Computed values

compound; space group; system; theory; remark; result
amorphous In-Ga-Zn oxide (In:Ga:Zn = 1:1:4); -; "Ga atom (bonded to 4 O; 3.41 Å from the defect) at interstitial H (charge -1; as a hydroxyl; nearest metals Ga at 2.5 Å, Zn at 2.7 Å, In at 2.8 Å, Ga at 3.4 Å and Zn at 3.6 Å)"; LAK on r²SCAN geometries; "such values missed their lab check; a learned potential made the glass; metals trap two of the electrons, and in HSE06 such forms are almost never as stable as charge +1; includes a lasting rearrangement of the glass"; ⁷¹Ga quadrupole coupling constant (C_Q) 16.1 MHz
orthorhombic K3Au5In; Imma; at the r2SCAN equilibrium geometry, lattice constants ordered a < c < b; HSE06; -; "a-axis ρ₀λ figure of merit in the constant-mean-free-path approximation 28.5 ×10⁻¹⁶ Ω m²; resistivity–mean free path product for transport along b, constant-λ approximation 44.8 ×10⁻¹⁶ Ω m²; ρλ along the c axis at constant λ 45.5 ×10⁻¹⁶ Ω m²; ρ×λ figure of merit (constant mean free path, from the isotropic average of the conductivity tensor) 37.8 ×10⁻¹⁶ Ω m²"
gas-phase reaction Co(Me-amd)2 + H2O → Co(OH)(Me-amd) + HMe-amd; -; Me-amd: N,N'-dimethylacetamidinato; ωB97M(2)//PBE0-D3(BJ); "not checked against measurements; a ground state's spin is unsure"; enthalpy change of the reaction at 298 K 59.2 kJ/mol
amorphous InGaZnO_x (In/Ga/Zn molar ratio 1/1/2); -; "O atom (bonded to 2 In and 2 Zn; 2.64 Å from the defect) at an O vacancy (charge 0; the missing O was bonded to 3 In and 1 Zn; nearest metals In at 1.8 Å, Zn at 1.8 Å, In at 2.2 Å, In at 2.9 Å and Zn at 3.7 Å)"; r2SCAN; "such values missed their lab check; a learned potential made the glass"; "¹⁷O quadrupolar coupling constant C_Q 2.24 MHz; EFG tensor asymmetry 0.73"
gas-phase dissociative ionization e⁻ + Si(NMe2)2 → Si(NMe2)⁺ + NMe2 + 2 e⁻; -; -; B2GP-PLYP-D3(BJ)//ωB97X-D3(BJ); not checked against measurements; thermodynamic threshold (T = 0 K) 9.87 eV
the gas-phase dissociative ionization e⁻ + MoCpBr → MoBr + Cp⁺ + 2 e⁻; -; -; ωB97M-V//ωB97X-D3(BJ); not checked against measurements; thermodynamic threshold (T = 0 K) 12.10 eV
rhombohedral ZnInGaO4; R3m; vanadium dopant on a Zn site, modeled as ordered, q = +3 defects at 1E20/cm³, no phonon scattering by electrons or holes; HSE06 (partly with r²SCAN force constants) + T-matrix and Boltzmann transport; "the same calculation in r2SCAN missed its lab check on dopants that give free carriers; the defect's scattering is probably a little low; the real, disordered material conducts heat much less well"; "lattice thermal conductivity perpendicular to the c axis at room temperature 19.2 W/mK; lattice thermal conductivity along the c axis at room temperature 13.5 W/mK"
fluorinated anatase TiO2(101), with 5.2 terminal F and 5.2 bridging F per nm²; -; "surface O atom (bonded to 3 Ti; 3.4 Å below the surface's top heavy atom; one of 6 alike)"; r²SCAN on r²SCAN+rVV10 geometries; -; "net Bader charge of the oxygen atom in the ground state -1.16 e; Bader charge on O in the core-hole state, including the charge of the hole -0.76 e"
the aqueous cleavage of the Si-N bond of Si(NH2)3-N(CH3)2 (a cluster model of SiCN) by HF; -; 3 further explicit waters, etchant at 1 mol/L, associative path; ωB97M-V/SMD//B3LYP-D4; "this method missed its lab check; ωB97M-V's Si-N barriers are far below those from measured etch rates"; "free energy of activation ΔG_act (25 °C, max. rise from reactants or any prior minimum) 23.4 kJ/mol; log10 of the reaction rate per bond in 1/s from the Eyring equation at 25 °C with 1 M etchant 8.7"
alpha-quartz SiO2; -; C dopant on a Si site (C_Si), overall spin moment 1 μB when the defect charge is +1, 0 μB when it is 0; HISS; "other motions may carry the capture; one vibration describes it poorly; the carrier changes its orbital on the way; from an extrapolated curve; such barriers missed their lab check, and real ones can be far lower"; Marcus barrier height for electron trapping at the defect with charge +1 1.81 eV
HfO2; Pca21; Sn migration by the interstitial mechanism, path: the lowest for long-range travel along one line, charge 0; HSE06; "a rival form or path lies close; not checked against measurements"; "migration volume (positive if pressure raises the barrier) -1.3 Å^3; biaxial strain sensitivity of the activation energy for migration, (001) plane, tension positive 18 meV/%; strain coefficient of the migration energy under uniaxial tension along [100] -7 meV/%"
a-Si2N2O (NH2: 1.7 nm⁻², OH: 3.4 nm⁻², NH: 3.4 nm⁻²); -; reaction PH3 → PH2* + H* (with the H going to the surface's N or O, opening one of the surface's Si-N bonds), supercell area 1.18 nm², p_gas = 10 Pa; transition-state theory on optB88-vdW//r²SCAN+rVV10; "r2SCAN+rVV10 missed its lab check on sticking probabilities; its edge-sharing tetrahedra may be unusually reactive; one patch of a glass that a learned potential made; the product can fall back, so it assumes a further step that takes 1 s; the slab has a lower form"; "log10 of the net turnover frequency in s⁻¹ at 150 °C, neglecting competing reactions -17.9; log10 of the net turnover frequency in s⁻¹ at 250 °C, neglecting competing reactions -14.5; log10 of the net turnover frequency in s⁻¹ at 350 °C, neglecting competing reactions -13.8; log10 of the net turnover frequency in s⁻¹ at 450 °C, neglecting competing reactions -13.5"
the gas-phase dissociative electron attachment e⁻ + MoBr3 → MoBr2 + Br⁻; -; -; B2GP-PLYP-D3(BJ)//ωB97X-D3(BJ); not checked against measurements; thermodynamic threshold (T = 0 K) 0.19 eV
SiHBr* on TiSi2(131) (C54 phase, Si/Ti termination, cell with a < b < c); -; -; r²SCAN+rVV10//rev-vdW-DF2; "the same calculation in rev-vdW-DF2 missed its lab check; some starts fell apart, so it may be short-lived"; formation energy taking SiH4(g), HBr(g) and H2(g) as reference states -2.64 eV
the reaction Ru(chd)(CO)3* → Ru(chd)(CO)2* + CO* on Al-terminated RuAl(100); -; chd: 1,3-cyclohexadiene; r²SCAN+rVV10//rev-vdW-DF2; "the same calculation in rev-vdW-DF2 missed its lab check; an adsorbed state has a lower form, perhaps behind a barrier; DFT didn't follow the whole path"; transition-state energy relative to the adsorbed reactant 0.28 eV
bare (110) face of tungsten; -; "trichloro(cyclopentadienyl)hafnium adsorbed on a full inhibitor layer of acetic acid (bound by AcOH → C2H3O2* + ½ H2; 7.4 per nm²), 1.48 nm² periodic slab model"; r²SCAN+rVV10; not checked against measurements; E_ads of the molecule (negative = bound) -0.58 eV
monoclinic ZrO2; P21/c; Be on Zr's site, in its lowest form at each charge; HSE06; not checked against measurements; "V_rel (q = -2, EF = VBM) 2.9 Å^3; relaxation volume (charge state -2, electron reservoir at the CBM) 4.1 Å^3; biaxial strain coefficient of the formation energy ((001) plane, tensile strain positive) in charge state -2, Fermi energy at the valence-band maximum -92 meV/%; formation energy strain slope, uniaxial tension ∥ [100], q = -2, EF − E_VBM = 0 -103 meV/%"
gaseous Fe(CO)3(N2)⁺; -; quartet, cation of: tricarbonyl(dinitrogen)iron; r²SCAN-D4//ωB97X-D3(BJ); a ground state's spin is unsure; relative electronic energy of the doublet state (quartet = 0) -0.26 eV
adsorbate-free Ir (111) facet; -; "B atom (in B2H3; bonded to 2 H and B, and to 2 Ir of the surface; one of 2 alike) of reacted B2H6 (split into B2H3 (on Ir) and 3 × H (on Ir)), adsorbate coverage of 0.98 per nm²"; r²SCAN ΔSCF on r²SCAN+rVV10 geometries; "not checked against measurements; other products may be lower"; "B 1s core-level shift (CLS) referenced to B with 4 H and one B as neighbors in the free B2H6 molecule, with the surface's pre-adsorption work function added -2.64 eV; B 1s core-level shift in the initial-state approximation (referenced to B bonded to 4 H and B in gas-phase B2H6, with the pre-adsorption work function added) 1.23 eV; final-state part of ΔBE(B 1s) vs. B bonded to 4 H and B in B2H6(g) (work function Φ of the adsorbate-free surface added) -3.87 eV"
CH3CH2C_ads on cobalt (0001); -; -; rev-vdW-DF2; -; "minimum bond length from adsorbed-species carbon to surface cobalt 1.87 Å; maximum C–C bond distance in the adsorbate 1.53 Å; largest C-H bond length inside the adsorbate 1.11 Å"
InP; -; Mo dopant on an In site (Mo_In), charge state +1, 2 unpaired electrons; PBEsol; -; onsite force constant Φii of the molybdenum atom along any direction 16.0 eV/Å²
atomic P on the Si-terminated MnP-type RhSi(011) surface; -; axes b < a < c, 1.3 P atoms/nm², most stable site; rev-vdW-DF2; -; "maximum host-atom displacement Δr_max 0.20 Å; energy penalty for host lattice deformation 0.19 eV"
bare (0001) face of ruthenium; -; "reaction Ru(chd)(CO)3 → Ru(chd)(CO)2* + CO* (Ru(chd)(CO)3 = tricarbonyl(1,3-cyclohexadiene)ruthenium) at a full inhibitor layer of bis(dimethylamino)dimethylsilane (bound by SiMe2(NMe2)2 → SiC6H17N2* + ½ H2; 1.9 per nm²), less one molecule per cell,, 1.57 nm² periodic slab model"; r²SCAN+rVV10; "not checked against measurements; an unconfirmed saddle"; "ΔETS (vs. separated reactants) -3.83 eV; activation barrier from the adsorbed state 0.01 eV; inhibitor-induced shift in transition-state energy (inhibited minus uninhibited surface, each at its best site) 0.23 eV"
gas-phase ion-pair formation e⁻ + AlMe(tBu) → Al(tBu)⁺ + CH3⁻ + e⁻; -; -; ωB97M-V//ωB97X-D3(BJ); not checked against measurements; thermodynamic threshold (T = 0 K) 8.67 eV
gas-phase reaction Al(C2H5)I2 → AlHI2 + C2H4; -; -; CCSD(T)//PBE0-D3(BJ); the same calculation in ωB97M-V missed its lab check; molar reaction enthalpy at 298 K 127.1 kJ/mol
fluorite-type CoSi2; -; In–vacancy defect pair (In_Co–Vac_Co), at the global minimum of its migration energy profile; PBEsol; not checked against measurements; defect relaxation volume 11.8 Å^3
anatase-type TiO2 containing 1 oxygen vacancy and 2 Ti-site Er for every 12 formula units; -; most stable arrangement identified, P1 cell fully relaxed at 0 GPa; r²SCAN+rVV10; not checked against measurements; "smallest unit-cell parameter 3.787 Å; intermediate lattice parameter 3.858 Å; maximum lattice parameter 9.996 Å; cell volume per formula unit 36.51 Å^3; maximum displacement from an ideal lattice site 0.64 Å"
Si(SiH3)2(OH)-SiH3 + H2O (F⁻-assisted aqueous Si–Si cleavage, Si cluster model); -; direct mechanism with no adduct intermediate, 3 additional explicit waters, etchant concentration 1 mol/L; ωB97M-V/SMD//B3LYP-D4; this method missed its lab check; "free energy of activation ΔG_act (25 °C, max. rise from reactants or any prior minimum) 82.9 kJ/mol; log10 of the reaction rate per bond in 1/s from the Eyring equation at 25 °C with 1 M etchant -1.7; log_10 of the per-bond second-order Eyring rate constant (M⁻¹ s⁻¹) at 25 °C in the dilute limit -1.7"
bilayer of WSSe (Se-W-S from the bottom) on MoSSe (S-Mo-Se from the bottom) in AbA CaC stacking; -; stacking written from the bottom layer up, anion sites capitalized, lattice mismatch fully accommodated by strain; optB86b-vdW; not checked against measurements; "valence band maximum with respect to the top-surface vacuum level -5.893 eV; conduction band minimum relative to the top vacuum level -4.530 eV"
conversion of Ti(CH3CH(CH2)CH3)(CH3)Cl2 to Ti(CH3C(CH2)CH3)(CH3)Cl2 + H (all species adsorbed) on the Al termination of Al3Ti(110); -; -; harmonic transition-state theory on RPBE//rev-vdW-DF2; further bonds break past the saddle; "log10(kf/s⁻¹) at 200 °C 4.3; log10(kf/s⁻¹) at 300 °C 5.9; log10(kf/s⁻¹) at 400 °C 7.0; log10(k_rev/s⁻¹) at 300 °C, per site at unit coverages 11.5"
Si0.5Ge0.5(100)-(2×1), with one H on each dimer atom; -; band of the Ge-H stretch of GeH bonded to Ge and two Si (one mode per cell) at the reacting site after the step Si-H* + MoO2Cl2 → Si-MoO2Cl* + HCl, 1.2 nm² cell; r²SCAN+rVV10; "one random arrangement of the alloy; the product may have lower forms"; "harmonic frequency 2099 cm^-1; anharmonic wavenumber estimated from a Morse potential 2020 cm^-1; harmonic band position after H → D exchange 1494 cm^-1"
gas-phase dissociative ionization e⁻ + SnCp(OH) → SnCp + OH⁺ + 2 e⁻; -; -; r²SCAN-D4//ωB97X-D3(BJ); not checked against measurements; thermodynamic threshold (T = 0 K) 16.97 eV